Within PBEsol ΔSCF on r2SCAN geometries, a Ru-on-Cd substitution (RuCd) in cadmium telluride (charge +2, atom: Te with 1 Ru at 2.55 Å and 3 Cd at 2.98 Å, 2.6 Å from the defect) (remark: such values missed their lab check, which had only other elements; less sure, as charge may have moved towards the hole) is found to have a change in tellurium 3d binding energy from its perfect-crystal value of 0.76 eV.